Q: What does RPBE//rev-vdW-DF2 give for RuCl2(CO)3* dissociation to RuCl(CO)3* + Cl* on Cl/Ru(0001) with an initial coverage of 3.9 Cl atoms/nm² (A = 1.02 nm²) (remark: the layer rearranges into a higher form than its reference, and a lower one may exist)?
A: The intrinsic activation energy of the surface step, from the adsorbed reactant is 0.30 eV.

Q: What does r²SCAN+rVV10//rev-vdW-DF2 give for the reaction Rh(EtCp)(cod)* → Rh(cod)* + (EtCp)* on Rh(100) (cod: 1,5-cyclooctadiene) (remark: the same calculation in rev-vdW-DF2 missed its lab check; an adsorbed state has a lower form, perhaps behind a barrier; only an estimate, as no saddle converged)?
A: The intrinsic activation energy of the surface step, from the adsorbed reactant is 0.27 eV.

Task: estimate the optB88-vdW//rev-vdW-DF2 result for MoF5* dissociation to MoF4* + F* on F/Mo(110) with an initial coverage of 10.7 F atoms/nm² (A = 1.12 nm²) (remark: the same calculation in rev-vdW-DF2 missed its lab check on clean surfaces' barriers; the layer rearranges into a higher form than its reference, and a lower one may exist; an adsorbed state may be short-lived; it may split as it lands; the layer has a lower arrangement that the search missed).
Answer: intrinsic activation energy of the surface step, from the adsorbed reactant 0.17 eV